{"formula": "HgZnTe2", "sg": "Pmn21", "xc": "r2SCAN+rVV10 and r2SCAN", "elastic modulus c11 [GPa]": 74.3, "elastic modulus c12 [GPa]": 24.9, "elastic modulus c13 [GPa]": 39.5, "elastic modulus c22 [GPa]": 79.0, "elastic modulus c23 [GPa]": 40.1, "elastic modulus c33 [GPa]": 62.2}
{"formula": "Mg2ZnMoO6", "sg": "R3", "xc": "r²SCAN", "elastic modulus c15 [GPa]": 1.4}